## Σ39 (111) twist grain boundary in fcc Rh
RPBE results
remark: the same calculation in r2SCAN missed its lab check
γ<sub>GB</sub>: 0.600 J m⁻²

## Σ27 (552)[1-10] symmetric tilt grain boundary in bcc Mo
DFT (r2SCAN) results
remark: this method missed its lab check
γ<sub>GB</sub>: 2.22 J m⁻²
ΔV/A: 0.26 angstrom

## Σ73 (11 -3 4)[11-2] symmetric tilt grain boundary in bcc W
RPBE results
remark: the same calculation in r2SCAN missed its lab check
γ<sub>GB</sub>: 2.447 J m⁻²

## asymmetrical tilt boundary (-1 5 -4)/(-1 2 -1) in face-centered cubic copper, tilt axis [111], misorientation 19.1°
DFT (PBEsol) results
remark: not checked against measurements; a lower structure may exist; sensitive to the k-points; may depend on the cell's size
γ<sub>GB</sub>: 0.94 J m⁻²

## Σ25 (534)[11-2] symmetric tilt grain boundary in CsCl-type RuAl
DFT (PBEsol) results
remark: not checked against measurements
γ<sub>GB</sub>: 1.372 J m⁻²

## Σ59 (7-13)[11-2] symmetric tilt grain boundary in CsCl-type IrAl
DFT (PBEsol) results
remark: not checked against measurements
γ<sub>GB</sub>: 1.570 J m⁻²

## Σ5 (110)/(7-10)[001] asymmetric tilt grain boundary in rock-salt TiN
DFT (PBEsol) results
remark: not checked against measurements; may depend on the cell's size
γ<sub>GB</sub>: 2.153 J m⁻²

## the Σ3 (77-2)/(1 1 10)[1-10] asymmetric tilt grain boundary in bcc Nb
RPBE results
remark: the same calculation in r2SCAN missed its lab check
γ<sub>GB</sub>: 0.867 J m⁻²

## asymmetric 51.7° grain boundary (6 -8 5)/(2 0 -1) (Σ25) in fcc Ir
RPBE results
remark: not checked against measurements
γ<sub>GB</sub>: 1.65 J m⁻²

## the Σ33 (554)[1-10] symmetric tilt grain boundary in bcc Ta
RPBE results
remark: the same calculation in r2SCAN missed its lab check
γ<sub>GB</sub>: 1.394 J m⁻²

## Σ53 (950)[001] symmetric tilt grain boundary in fcc Al
DFT (r2SCAN) results
remark: this method missed its lab check
γ<sub>GB</sub>: 0.676 J m⁻²
ΔV/A: 0.49 angstrom

## the Σ5 (001) twist grain boundary in fcc Au
RPBE results
remark: the same calculation in r2SCAN missed its lab check
γ<sub>GB</sub>: 0.258 J m⁻²

## the (42-63) twin boundary in WC-type MoP
RPBE results
remark: not checked against measurements
γ<sub>GB</sub>: 1.744 J m⁻²

## Σ = 19 (331)[1-10] symmetrical tilt GB in fcc Ag
DFT (PBEsol) results
remark: the same calculation in r2SCAN missed its lab check
γ<sub>GB</sub>: 0.593 J m⁻²

## Σ3 [1-10] asymmetric tilt CSL boundary joining the (771) and (113) planes in diamond-cubic carbon
DFT (PBEsol) results
remark: not checked against measurements; a lower structure may exist; may depend on the cell's size
γ<sub>GB</sub>: 2.133 J m⁻²

## asymmetric 53° grain boundary (12 -10 -2 3)/(-4 -6 10 13) in hcp Ru
DFT (r2SCAN) results
remark: not checked against measurements
γ<sub>GB</sub>: 2.04 J m⁻²